r2SCAN predicts that calcium pyroborate (Ca2B2O5) (P-1, No. 2) has a calculated min. direct gap of 5.33 eV.
HSE06 predicts that Tl2ThBr6 (C2/c) has a calculated min. direct gap of 4.07 eV and a calculated Eg^SOC of 3.90 eV.
HSE06 gives Na2GaAlSe4 (I-42m) a calculated min. direct gap of 3.26 eV, a calculated Eg^SOC of 2.99 eV, a D_calc of 4.11 g/cm³ and a formation energy ΔEcp relative to the most competing phases of 28 meV/atom.
HSE06 predicts that zinc silicon arsenide (ZnSiAs2) (Pna2_1, No. 33) has a calculated min. direct gap of 1.87 eV and a calculated Eg^SOC of 1.61 eV. When ZnSiAs2 (I-42d) is measured, the smallest direct gap is 2.13 eV (300 K, A transition, electroreflectance). When ZnSiAs2 (chalcopyrite, I-42d) is measured, the band gap is 1.7 eV (298 K).
HSE06 gives ordered Ga0.5Al0.5N (I-42d, No. 122) a calculated min. direct gap of 4.23 eV and a calculated Eg^SOC of 4.23 eV.
HSE06 predicts that Mg4HgS5 (I-4) has a calculated min. direct gap of 3.42 eV.
HSE06 predicts that Co2Cr3O12 (Pbcn, No. 60) has a calculated min. direct gap of 2.78 eV.
HSE06 gives double perovskite barium holmium tantalate (remark: 4f levels left out) a calculated min. direct gap of 5.00 eV.
SCAN predicts that Ba2AcSF5 (P4/nmm, No. 129) has a calculated min. direct gap of 2.82 eV.
HSE06 gives Sr12Ge3SiO8 (I23, No. 197) a calculated min. direct gap of 1.59 eV and a calculated Eg^SOC of 1.54 eV.
HSE06 predicts that Li2B3C2N (Cmcm, No. 63) has a calculated min. direct gap of 2.07 eV.
HSE06 predicts that α-tungsten(VI) oxide (P4/nmm, No. 129) has a calculated min. direct gap of 1.74 eV. In the lab, WO3 (P21/c) shows a smallest direct gap of 3.5 eV (direct optical gap, photoelectrochemical).
HSE06 gives V2Mo2O11 (Pmmn, No. 59) a calculated min. direct gap of 2.36 eV.
HSE06 predicts that SrCaBiTaO6 (P21) has a calculated min. direct gap of 4.75 eV and a calculated Eg^SOC of 4.01 eV.
HSE06 predicts that BaHI (P4/nmm) has a calculated min. direct gap of 3.58 eV and a calculated Eg^SOC of 3.46 eV.
HSE06 gives Ba3Sr6Mg6Cu6As4P8 (C2/m, No. 12) a calculated min. direct gap of 1.57 eV, a calculated Eg^SOC of 0.78 eV, a D_calc of 4.38 g/cm³ and a formation energy ΔEcp relative to the most competing phases of 24 meV/atom.
HSE06 gives YWN3 (Ia-3, No. 206) a calculated min. direct gap of 2.19 eV.
HSE06 gives ordered Mg0.4Zn0.6O (Pna2_1, No. 33) a calculated min. direct gap of 3.58 eV, a D_calc of 4.54 g/cm³ and a formation energy ΔEcp relative to the most competing phases of 31 meV/atom. In experiments on Mg0.4Zn0.6O (alloy, wurtzite, P63mc), the optical gap is 4.35 eV (film, 298 K, approximate, excitonic absorption edge, barrier layers, optical transmittance).
HSE06 gives GaGe2As (Pmn21) a calculated min. direct gap of 0.96 eV and a calculated Eg^SOC of 0.82 eV.
HSE06 predicts that CsMoSb (P6_3/m, No. 176) has a calculated min. direct gap of 0.41 eV.
HSE06 predicts that Ba3NiRu2O9 (P63/mmc) has a calculated min. direct gap of 2.49 eV.
HSE06 gives Ca5Si2O8(CO3) (P2_1/c, No. 14) a calculated min. direct gap of 6.42 eV.
HSEsol predicts that gallium(III) sulfide (Ga2S3) (P-4m2, No. 115) has a calculated min. direct gap of 3.37 eV, a D_calc of 2.67 g/cm³ and a formation energy ΔEcp relative to the most competing phases of 16 meV/atom. In the lab, Ga2S3 (Cc) shows a band gap of 3.2 eV and a density of 3.65 g/cm³ (298 K).
HSE06 predicts that AsSe2 (C2/m) has a calculated min. direct gap of 1.25 eV.
HSE06 predicts that silver gallium telluride (AgGaTe2) (Pna2_1, No. 33) has a calculated min. direct gap of 1.35 eV. When AgGaTe2 (chalcopyrite, I-42d) is measured, the band gap is 1.32 eV (300 K).
HSE06 predicts that Mg2TiSnO6 (R-3, No. 148) has a calculated min. direct gap of 5.33 eV and a calculated Eg^SOC of 5.28 eV.
HSE06 gives Ag2BeSiSe2S2 (P1, No. 1) a calculated min. direct gap of 2.94 eV.
HSE06 gives K2TiTe3 (C2/m) a calculated min. direct gap of 1.45 eV and a calculated Eg^SOC of 1.17 eV.
HSE06 predicts that GdLuScH3O3 (Imm2, No. 44) has a calculated min. direct gap of 4.55 eV and a calculated Eg^SOC of 4.26 eV.
HSE06 predicts that Sr7Sn23Sb2O32 (P1) (no spin) has a calculated min. direct gap of 1.13 eV and a D_calc of 5.62 g/cm³.
HSE06 gives KSr7Bi3Te3 (R3, No. 146) a calculated min. direct gap of 1.66 eV and a calculated Eg^SOC of 1.18 eV.
HSE06 gives Ba3Sc2O6 (I4/mmm, No. 139) a calculated min. direct gap of 3.42 eV and a calculated Eg^SOC of 3.42 eV.